* tetragonal MnFe2Co in I4/mmm, no. 139: OFR2 calculated band gap 0.00 eV
* TaPtAl in F-43m, -3.6% uniaxial strain along [110]: M06-2X (remark: doubtful) calculated band gap 3.00 eV
* trigonal Nb4Ru2Mo3 in P-3m1, no. 164: hybrid DFT (HSE06) calculated band gap 0.00 eV
* cubic LiZrPdAl in F-43m, no. 216: PBE0 calculated band gap 1.71 eV
* cubic AlNbO4 in F-43m, no. 216: B3PW91 calculated band gap 7.00 eV
* rhombohedral NaSe in R3m, no. 160, on the lattice of NaS: vdW-DF2 (remark: doubtful: the gap is so narrow that the bands may be crossed or inverted) calculated band gap 0.10 eV
* half-Heusler NbIrGe in F-43m, no. 216, +1.5% uniaxial strain along [111]: DFT (r2SCAN) calculated band gap 0.81 eV
* NaLi2Sb in R3m, on the lattice of NaLi2As: hybrid DFT (HSE06) calculated band gap 0.72 eV
* trigonal Hf2TiGeC4 in P3m1, no. 156, on the lattice of Hf2TiSiC4: rSCAN calculated band gap 1.10 eV
* tetragonal BeZnGe2As4 in I-42m, no. 121, on the lattice of BeZnSn2As4: HISS calculated band gap 0.42 eV
* SrMg5P4 in P-3m1: B3PW91 calculated band gap 2.33 eV
* W5Ru3 in P-4m2: hybrid DFT (HSE06) calculated band gap 0.00 eV